{"compound": "MgGa2P2", "space_group": "R-3m, #166", "method": "LDA", "atomic volume [A^3/atom]": 19}
{"compound": "Ca2TiRuO6", "space_group": "Pmm2, #25", "method": "revTPSS", "electronic DOS in a window of about ±0.2 eV centered on the Fermi energy [states/eV per atom]": 0.320}
{"compound": "InAlMgO4", "space_group": "R3m, #160", "method": "PBEsol", "remark": "without LO-TO splitting", "highest Γ-point phonon frequency [cm⁻¹]": 704}
{"compound": "SrGeCO", "space_group": "P3m1, #156", "method": "LAK", "theoretical smallest direct gap [eV]": 1.910}